With r2SCAN+rVV10//rev-vdW-DF2, we obtain for the reaction CH3OH* → CH3O* + H* on Si/Ti-terminated C54-TiSi2(131) (axes a < b < c) (remark: not checked against measurements) a reaction energy at infinite separation of the adsorbed species of -0.66 eV. Calculations on NO adsorbed on bare β-Si3N4(0001) (coverage 0.67 per nm², intact) with ωB97M-V//r2SCAN+rVV10 (remark: not checked against measurements; the surface is metastable, as it has a lower form) yield an adsorption energy, defined as E(adsorbate/surface) − E(surface) − E(free adsorbate) of -1.74 eV. Calculations on diffusion of the pair of substitutional S and a vacancy on Ni sites along the Σ5 (210)[001] symmetric tilt grain boundary in CsCl-type NiAl with r²SCAN (remark: not checked against measurements) yield a segregation energy relative to the same defect in bulk NiAl (negative = favourable) of -1.78 eV. With DD-r2SCAN, we obtain for Y_Hf-Sn_Hf in monoclinic hafnium oxide (ground-state configuration in each charge state) (remark: not checked against measurements) a relaxation volume in charge state -1 with the Fermi level at the valence band maximum of 8.7 Å3, a relaxation volume in charge state -1 with the Fermi level at the conduction band minimum of 7.4 Å3, a dΔE_f/dε for (001) in-plane biaxial strain (positive in tension), q = -1, εF = 0 at the VBM of -118 meV/% and a strain sensitivity of the charged-state formation energy at the VBM, q = -1, uniaxial tensile stress along [100], signed per unit tensile strain of -91 meV/%. Calculations on Co (Fm-3m) (in shear on (111) along [11-2], other stresses relaxed) with PBEsol (remark: past the first instability in PBEsol) yield a ρv² of the slowest elastic wave under 10.5% shear strain of 37.3 GPa and a ρv² of the slowest elastic wave under 12.2% shear strain of 29.0 GPa. Calculations on an O atom (bonded to 1 In, 1 Ga and 1 Zn; 3.35 Å from the defect) at an O vacancy holding two H (charge +2; as one H on metal and a hydroxyl; the missing O was bonded to 3 In and 1 Zn; nearest metals In at 2.2 Å, In at 2.4 Å, Zn at 2.5 Å, In at 3.1 Å and In at 3.2 Å) in amorphous In-Ga-Zn oxide (In:Ga:Zn = 1:3:6) with r²SCAN (remark: such values missed their lab check; a learned potential made the glass) yield a ¹⁷O quadrupolar coupling constant C_Q of 4.36 MHz and a ηQ of 0.85. Calculations on the band of the symmetric Si-Cl stretch of Cl bonded to Si (one mode per cell) at the reacting site after the step O-SiMe3* + Si2Cl6 → O-Si(SiCl3)Cl2* + SiMe3Cl (earlier: SiMe3(NMe2) binds at O-H and loses NMe2 as HNMe2; SiCl3 = trichlorosilyl) on SiO₂(101) (α-cristobalite, 4.9 single silanols/nm²) (1.6 nm² surface cell) with r2SCAN+rVV10 (remark: not checked against measurements; the product may have lower forms; less sure, as it couples to atoms that were held) yield an infrared band strength per cell for out-of-plane polarisation of 0.8 km/mol. Calculations on a short-circuited W(110)/Hf₀.₅Zr₀.₅O₂(001)/W(110) capacitor with a polar Pca2_1 film (8 cation planes thick, ordered alloy, bcc W strained to fit the film, abrupt single-domain model, polarization counted from cubic fluorite, with V in place of all the outermost cations and 1/2 O added for each outermost cation at its top interface, polarized toward the top interface) with r2SCAN+rVV10 (remark: not checked against measurements) yield an out-of-plane polarization at the film center normalized to the bulk value of 113 %. With r2SCAN+rVV10, we obtain for a parallel bilayer of CdI2-type ZnCl2 in AbC AbC stacking (sites lettered from the bottom, anions in capitals) (remark: not checked against measurements) a valence band edge relative to the vacuum level above the top surface (at 0.19 of the distance from Γ to M) of -8.143 eV, a proportion of the valence-band-edge state localised in layer 1 from the bottom of 50 %, a proportion of the valence-band-edge state localised in layer 2 from the bottom of 50 %, an energy of the conduction band bottom at the zone centre with the top-side vacuum level set to zero of -2.944 eV, a layer 1 character of the conduction-band minimum (bottom layer = 1) of 50 % and a layer 2 character of the conduction-band minimum (bottom layer = 1) of 50 %. With LAK on r2SCAN geometries, we obtain for V-doped Si (Fd-3m, 7.7×10²⁰ cm⁻³, 1.56 at.% substitutional V) (neutral dopants arranged periodically, fixed undoped r2SCAN cell, without spin-orbit interaction) (remark: not checked against measurements) a supercell magnetic moment per dopant atom of 1.03 μB, an on-site magnetic moment of vanadium of 1.27 μB and a mag. moment on the atoms bonded to V of -0.15 μB. Calculations on Co_Sn in inverse spinel zinc orthostannate (P4₁22) with DD-RSH-CAM (remark: this method missed its lab check on levels) yield an E_ZPL (electron capture, initial charge 0) of 2.75 eV, a lattice reorganization energy λ (e⁻ capture, initial q = 0) of 1.50 eV, a mean energy of the phonons coupled to electron capture by a center of charge 0 of 45 meV, a lower bound on the HR factor for electron capture at charge 0 of 33.6, a classical barrier for electron capture by multiphonon emission at a center of charge 0 of 0.26 eV and a vertical emission energy for radiative electron capture by the 0 state of 1.25 eV. With r²SCAN, we obtain for interstitial Mg (Mgᵢ) diffusion in pentatitanium trisilicide (Ti₅Si₃) (P6₃/mcm) a Mg magnetic moment at the saddle point of 0 μB, a defect relaxation volume in the saddle-point configuration of 18.7 Å3, a shortest Mg-Ti interatomic distance at the saddle point of 2.32 Å and a shortest Mg-Si interatomic distance at the saddle point of 2.85 Å. Calculations on v_Ga-In_Ga in hexagonal gallium nitride (charge 0, spin 3/2, about Cs symmetry, nucleus: N with 3 Ga at 1.92 to 1.93 Å, 3.61 Å from the atom with the most spin, mean of 2 alike) with HSE06 yield a smallest-magnitude principal value of the ¹⁴N hyperfine tensor of 0.42 MHz, a ¹⁴N principal hyperfine coupling constant (middle by magnitude) of 0.43 MHz, an A(¹⁴N) principal value (largest in magnitude) of 36.9 MHz and a core-polarization correction to the ¹⁴N Fermi-contact hyperfine coupling of -12.5 MHz. With RPBE//rev-vdW-DF2, we obtain for the reaction Cu(P(CH3)3)(acac)* → Cu(P(CH3)3)* + acac* on Al-terminated θ-CuAl2(001) precovered with 10.9 Al per nm² (1.83 nm² cell, acac: acetylacetonate) (remark: the saddle has no imaginary mode on a rigid slab; an earlier saddle may be higher; it binds differently on the clean surface; the clean surface's cell may differ in width; the clean surface's value is doubtful) a ΔΔE_TS (covered − clean, each vs. gas phase) of 0.62 eV. Calculations on a Si dangling bond (backed by three Si, a centre of the Pb family) near the interface of SiO₂ on a Si(110) substrate (0.9 Å into the Si from interface 1, total charge 0, reaction: Si• + H2S → Si-SH + H) with RPBE + transition-state theory with a kT/h prefactor (remark: one path at one site in one model; the bonds that change differ from those named; the released atom ends up bonded, not free; the products have a lower arrangement; not checked against measurements) yield a log10 of the ZPE-corrected reverse rate constant in s⁻¹ at 125 °C of 8.8 and a log10 of the ZPE-corrected reverse rate constant in s⁻¹ at 400 °C of 10.7. Calculations on Cl diffusion in bulk Cu with RPBE+D4 (remark: the same calculation in r2SCAN missed its lab check) yield a migration energy of the Cl–vacancy pair on Cu sites of 1.14 eV.